Computed values

r2SCAN meta-GGA predicts that Ti2NbIn (P4/mmm) has a N(E) within ~0.2 eV of E$_{F}$ of 0.955 states/eV per atom, a Fermi velocity averaged over the Fermi surface of 3.337 10⁵ m/s, an isotropically averaged Drude plasma energy of 4.425 eV, an ab-plane unscreened plasma frequency of 4.944 eV, a c-axis Drude plasma frequency of 3.140 eV and a direction-averaged ρλ of 10.35 10⁻¹⁶ Ω m².
r2SCAN meta-GGA gives PdIn (P6/mmm) a N(E) within ~0.2 eV of E$_{F}$ of 0.414 states/eV per atom, an isotropically averaged Drude plasma energy of 5.673 eV, an ab-plane unscreened plasma frequency of 3.566 eV, a c-axis Drude plasma frequency of 8.433 eV, a direction-averaged ρλ of 13.67 10⁻¹⁶ Ω m² and a resistivity–mean free path product in the basal plane of 26.80 10⁻¹⁶ Ω m².
DFT-LDA predicts that infinite-layer CaCuO$_{2}$ has a N(E) within ~0.2 eV of E$_{F}$ of 0.172 states/eV per atom and a Fermi velocity averaged over the Fermi surface of 6.759 10⁵ m/s.
AM05 predicts that Mn$_{2}$C (I4/mcm) has a N(E) within ~0.2 eV of E$_{F}$ of 1.204 states/eV per atom, a spin polarization P close to the Fermi level of 4.13 % and a maximum local spin moment of 0.466 μ_B.
DFT (PBEsol) gives Cu$_{2}$HgSnSe$_{3}$Te (Cm) ((010)-plane biaxial strain: -1%) a N(E) within ~0.2 eV of E$_{F}$ of 0.091 states/eV per atom, an E(ε) − E(0) of 1.492 meV/atom and an average in-plane stress (tensile positive) of -0.934 GPa.
AM05 predicts that Mo$_{2}$Al$_{3}$ (P4/m) has a N(E) within ~0.2 eV of E$_{F}$ of 0.601 states/eV per atom.
DFT (PBEsol) predicts that In2CuSn (Pm) has a N(E) within ~0.2 eV of E$_{F}$ of 0.363 states/eV per atom and a Fermi velocity averaged over the Fermi surface of 8.902 10⁵ m/s.
optB88-vdW predicts that CuPtAl2 (Pmmm) has a N(E) within ~0.2 eV of E$_{F}$ of 0.295 states/eV per atom and a Fermi velocity averaged over the Fermi surface of 8.046 10⁵ m/s.
AM05 predicts that ReFe$_{2}$Ni (P4/mmm) (P = 2.5 GPa) (remark: doubtful: it relaxed to a cell whose proportions differ from the given one's by over 8%) has a N(E) within ~0.2 eV of E$_{F}$ of 1.042 states/eV per atom, a Fermi velocity averaged over the Fermi surface of 2.540 10⁵ m/s, a spin polarization P close to the Fermi level of 13.61 % and a maximum local spin moment of 0.545 μ_B.
OFR2 gives Cd$_{4}$HgO$_{5}$ (I4/m) a N(E) within ~0.2 eV of E$_{F}$ of 0.163 states/eV per atom.
HSE12s predicts that TaIrRhIn (I-4m2) has a N(E) within ~0.2 eV of E$_{F}$ of 0.080 states/eV per atom.
HSE06 hybrid DFT predicts that TaNb$_{6}$In (Pm$\bar{3}$) has a N(E) within ~0.2 eV of E$_{F}$ of 0.657 states/eV per atom.
DFT (PBEsol) predicts that WSi (P2$_{1}$3) (with the lattice vectors of CrSi) has a N(E) within ~0.2 eV of E$_{F}$ of 0.475 states/eV per atom.
DFT-LDA gives TiRuW$_{2}$N$_{4}$ (Pmm2) a N(E) within ~0.2 eV of E$_{F}$ of 0.466 states/eV per atom.
v2-sregTM predicts that Ba$_{2}$LaZrO$_{6}$ (C2/m) (uniaxially strained by -0.8% along [010]) has a N(E) within ~0.2 eV of E$_{F}$ of 1.088 states/eV per atom.
DFT (PBEsol) predicts that Ca$_{3}$RhC$_{4}$ (C2/m) has a N(E) within ~0.2 eV of E$_{F}$ of 0.213 states/eV per atom, an arithmetic mean of the Voigt and Reuss shear moduli of 32.03 GPa, a Hill-averaged Young's modulus of 83.81 GPa, a Hill-averaged Poisson ratio of 0.308, a v$_{L}$ (polycrystal) of 5.663 km s⁻¹ and an aggregate shear-wave velocity V$_{S}$ of 2.982 km s⁻¹.